optB88-vdW//rev-vdW-DF2 predicts that the reaction SiF2I* → SiFI* + F* on Si-terminated Mo5Si3(110) (remark: the same calculation in rev-vdW-DF2 missed its lab check) has an activation barrier from the adsorbed reactant of 0.60 eV.

rev-vdW-DF2//r2SCAN+rVV10 predicts that the reaction Hf* + 4 F* + 2 Si(CH3)3(OCH3)(g) → Hf vacancy + HfF2(OCH3)2(g) + 2 SiF(CH3)3(g) at a top Hf atom (originally bonded to 6 F; already out on the surface, 6.3 Å from its lattice site) on fluorinated monoclinic HfO2(-111), with 18.3 F per nm² (in a rebuilt form of the surface, 1.31 nm² cell) (remark: r2SCAN+rVV10 missed its lab check on which materials etch; the surface has many rebuilt forms, and lower ones may exist; the surface is metastable, as it has a lower form) has an overall reaction energy per atom removed of 1.76 eV.

r2SCAN ΔSCF on r2SCAN+rVV10 geometries gives a surface Ga atom (bonded to 3 As, and to C of the adsorbate; 0.7 Å below the adsorbate-free surface's top heavy atom) beside intact adsorbed CO on bare In0.5Ga0.5As(110) surface (coverage 0.69 per nm²) (remark: its lab check passed, but had no case like this; the alloy is an ordered stand-in) a core-level Ga 2p3/2 binding-energy shift (relative to the substrate's own line) of 0.25 eV, an initial-state part of the Ga 2p3/2 shift (relative to the substrate's own line) of 0.02 eV and a final-state (screening) part of the Ga 2p3/2 shift (relative to the substrate's own line) of 0.23 eV.

TASK predicts that V_O near the interface of orthorhombic HfO2 with its (100) face on amorphous Al2O3 (3.9 Å into the amorphous Al2O3 from interface 2, at a site bonded to 3 Al) (remark: one site in one model; a metastable level in HSE06; a nearby site is lower; a lower state of another sort isn't counted; includes a wider rearrangement of the stack; not converged with the cell's size; a lower structure may be missing; the same calculation in HSE06 missed its lab check) has a transition level above valence band of orthorhombic HfO2 (+2/+1) of 4.43 eV.

ωB97M-V//ωB97X-D3(BJ) (ωB97X-V for some structures) predicts that the gas-phase silylation reaction MoF5 + SiHCl3 → Mo(SiCl3)F4 + HF (remark: not checked against measurements) has an activation enthalpy at 298 K (from separated reactants, doublet path) of 153.7 kJ/mol.

r2SCAN+rVV10 gives non-polar orthorhombic (Pbcn) HfO2 with Sc on 6.25% of the cation sites and compensating vacancies on 1.56% of the O sites (clamped to the polar phase's (001) plane at -2% biaxial strain, in its own lowest orientation, one quasi-random Hf30Sc2O63 cell) an effective coordination number of Sc of 5.4, a mean bond length of Sc of 2.074 Å, an effective coordination number of Hf of 5.7, a mean bond length of Hf of 2.071 Å, an effective coordination number of O of 2.9 and a mean bond length of O of 2.072 Å.

RPBE predicts that adsorbed N atom on the bare (100) surface of ZrN (coverage 0.73 per nm²) has a shortest bond from adsorbate N to surface Zr of 2.02 Å.

rev-vdW-DF2 gives CHCHCC(ads) → C2H2(ads) + C2(ads) on Ni2Al3(10-11) with Al termination a C-C distance in the transition state (breaking bond) of 2.15 Å, a magnitude of the transition state's imaginary frequency (rigid slab) of 371 cm-1, a net Bader charge on the adsorbate in the transition state of -3.75 e and a zero-point correction to the forward barrier of -0.06 eV.